First-principles data

When Sc2GeSe (R-3m) is calculated with DFT-r2SCAN, the density is 4.80 g/cm³, the energy above the lowest-energy combination of other phases is 2 meV atom⁻¹, the cohesive energy Ec is 5.04 eV atom⁻¹ and the density of states at the Fermi level is 0.15 per eV per atom.
We ran DFT-r2SCAN on orthorhombic KAg3Zn2 (Cmcm, No. 63) and found that its density is 6.27 g/cm³, its energy above the lowest-energy combination of other phases is -17 meV atom⁻¹, its cohesive energy Ec is 2.12 eV atom⁻¹ and its density of states at the Fermi level is 0.22 per eV per atom.
When YAu6Si2 (P4/mmm) is calculated with DFT-r2SCAN, the density is 13.57 g/cm³, the energy above the lowest-energy combination of other phases is 10 meV atom⁻¹, the cohesive energy Ec is 4.14 eV atom⁻¹ and the density of states at the Fermi level is 0.31 per eV per atom.
We ran DFT-r2SCAN on monoclinic CaTeO3 (P2_1, No. 4) and found that its density is 4.17 g/cm³, its energy above the lowest-energy combination of other phases is 16 meV atom⁻¹ and its cohesive energy Ec is 4.69 eV atom⁻¹.
We ran r2SCAN+rVV10 on hexagonal ordered AlTe0.75S0.25 (P6_3mc, No. 186) and found that its density is 3.77 g/cm³, its energy above the lowest-energy combination of other phases is 76 meV atom⁻¹ and its cohesive energy Ec is 3.72 eV atom⁻¹.
When monoclinic Ag2CdSiSeS3 (Cm, No. 8) is calculated with r2SCAN+rVV10, the density is 4.87 g/cm³, the energy above the lowest-energy combination of other phases is 27 meV atom⁻¹ and the cohesive energy Ec is 3.56 eV atom⁻¹.
We ran DFT-PBEsol on cubic antiperovskite Ti3TlN and found that its density is 8.36 g/cm³, its energy above the lowest-energy combination of other phases is 27 meV atom⁻¹ and its density of states at the Fermi level is 0.75 per eV per atom.
When K2SnS3 (P-1) is calculated with DFT-r2SCAN, the density is 2.69 g/cm³, the energy above the lowest-energy combination of other phases is -10 meV atom⁻¹ and the cohesive energy Ec is 3.39 eV atom⁻¹.
When Ti4ZnN2 (Cmcm) is calculated with DFT-r2SCAN, the density is 5.51 g/cm³, the energy above the lowest-energy combination of other phases is 16 meV atom⁻¹, the cohesive energy Ec is 5.54 eV atom⁻¹ and the density of states at the Fermi level is 0.34 per eV per atom.
We ran DFT-r2SCAN on tetragonal TaRh4Ga3 (I4/mmm, No. 139) and found that its density is 11.69 g/cm³, its energy above the lowest-energy combination of other phases is 54 meV atom⁻¹, its cohesive energy Ec is 5.42 eV atom⁻¹ and its density of states at the Fermi level is 0.71 per eV per atom.
When Ti4N3 (Pm-3m) is calculated with DFT-r2SCAN, the density is 5.17 g/cm³, the energy above the lowest-energy combination of other phases is 108 meV atom⁻¹, the cohesive energy Ec is 6.39 eV atom⁻¹ and the density of states at the Fermi level is 0.61 per eV per atom.
We ran DFT-r2SCAN on hexagonal PbTaS2 (P-6m2, No. 187) and found that its density is 9.00 g/cm³, its energy above the lowest-energy combination of other phases is 69 meV atom⁻¹, its cohesive energy Ec is 5.08 eV atom⁻¹ and its density of states at the Fermi level is 0.27 per eV per atom.
When monoclinic Ti2VO5 (C2/c, No. 15) is calculated with DFT-r2SCAN, the density is 4.46 g/cm³, the energy above the lowest-energy combination of other phases is 5 meV atom⁻¹ and the cohesive energy Ec is 6.64 eV atom⁻¹.
We ran r2SCAN+rVV10 on tetragonal CdSnBi2 (I-42d, No. 122) and found that its density is 7.18 g/cm³, its energy above the lowest-energy combination of other phases is 82 meV atom⁻¹, its cohesive energy Ec is 2.39 eV atom⁻¹ and its density of states at the Fermi level is 0.04 per eV per atom.
When rhombohedral ZnAlAsSe (R3m, No. 160) is calculated with r2SCAN+rVV10, the density is 4.53 g/cm³, the energy above the lowest-energy combination of other phases is 1 meV atom⁻¹ and the cohesive energy Ec is 3.51 eV atom⁻¹.
We ran r2SCAN+rVV10 on SrSiF6 (R-3m) and found that its density is 4.17 g/cm³, its energy above the lowest-energy combination of other phases is -131 meV atom⁻¹ and its cohesive energy Ec is 5.37 eV atom⁻¹.